Simulation summary

tetragonal Fe3C2(110) surface (space group I4/mmm, no. 139), 6.0 Å thick film by PBE → computed band gap 0.00 eV
MnSe, (001)-cut slab, ~8 Å thick, outermost Mn replaced by Zn by PBEsol → mean nearest-neighbour distance 2.594 Å, out-of-plane distance between the outermost atoms 5.327 Å, separation between a replacement atom and the closest atom in the rest of the thin film 2.568 Å
rhombohedral GaInS3(11-20) surface (space group R3c, no. 161), 12.7 Å thick film by HSE06@PBE → EA 4.85 eV
hexagonal AgLaO2(11-20) surface (space group P63/mmc, no. 194), 9.6 Å thick film by PBE → VBM depth below vacuum 4.10 eV
As3SbSe3Te3, sheet by revPBE → me* 0.10 mₑ
InGaAlN3 (space group Cm) by PBE → volume 12.9 Å³/atom
monoclinic Sc4YN5(110) surface (space group C2/m, no. 12), 9.1 Å thick film by PET-OMat-S (machine-learned potential) → surface energy 2.29 J m⁻²
C40 NbSi2 (space group P6222), (0001) surface, 10.9 Å film by LDA → WF 4.32 eV [experimental value: NbSi2 (P6222): work function = 4.19 eV (298 K)]
rhombohedral WS2, two-dimensional (2D) nanosheet, 3 layers thick by rev-vdW-DF2 (remark: doubtful) → EA 4.07 eV
Sn3GeO8 (space group Cmmm) by LDA → computed largest energy gap near the Fermi level 0.621 eV, computed occupied-unoccupied gap 0.621 eV
ordered In0.5Ga0.5S, two-dimensional (2D) nanosheet by HSE06@PBE → computed largest energy gap near the Fermi level 2.740 eV, computed occupied-unoccupied gap 2.740 eV
monoclinic BiSb3SeTe5 (space group Cm, no. 8) by PET-OMAD-S (machine-learned potential) → E_f -0.17 eV atom⁻¹
orthorhombic AgCuAu2Na12O8 (space group Amm2, no. 38) by HSEsol (remark: doubtful: it includes the strain energy of another functional's geometry) → energy of mixing ΔE_mix (reference states: Na6AuCuO4 and Na6AuAgO4, both in space group Cmmm) 1.080 meV per atom
Cd2AsP3 (space group C2) by PET-OMAD-S (machine-learned potential) → E_f -0.08 eV atom⁻¹
tetragonal ordered Al0.5Ga0.5P (space group P-4m2, no. 115) by PBE → highest zone-center phonon frequency of the computed cell 423.4 1/cm, energy of mixing ΔE_mix (reference states: AlP and GaP, both in space group F-43m) 3.082 meV per atom
Y3Ag3Pb2Si (space group P-62m) by r2SCAN → computed band gap 0.00 eV
B1 PbTe(001) surface, 6.4 Å thick film by LAK (remark: doubtful: it includes the strain energy of another functional's geometry) → surface energy 0.13 J m⁻²
SnGe9 (space group R3m) by PBE → density of electronic states g(E) within roughly 0.4 eV on either side of the Fermi level 0.056 states/eV per atom
trigonal Al4Ga2AsPSb4 (space group P3m1, no. 156) by PBE+D3 (remark: doubtful: it includes the strain energy of another functional's geometry) → energy of mixing ΔE_mix (reference states: GaAl2PSb2 and GaAl2AsSb2, both in space group P3m1) -0.623 meV per atom
rhombohedral ordered In0.5Al0.5Sb(11-20) surface (space group R3m, no. 160), 4.5 Å thick film by PBE+D3 (remark: doubtful: it includes the strain energy of another functional's geometry) → surface energy 0.48 J m⁻²
rhombohedral BiNaSSe(11-20) surface (space group R3m, no. 160), 4.1 Å thick film by r2SCAN+D4 (remark: doubtful: it includes the strain energy of another functional's geometry) → surface energy 0.37 J m⁻²
monoclinic NiSePS2 (space group C2, no. 5), two-dimensional (2D) nanosheet, 1L by PBE+D3(BJ) → cleavage energy Ecl 0.37 J m⁻²
monoclinic Mg6SeSTe4 (space group C2/m, no. 12) by PET-MAD-S 1.6 (machine-learned potential) → volume 23.9 Å³/atom
Rb2FCl (space group Pma2) by HSE06@PBE → computed band gap 6.21 eV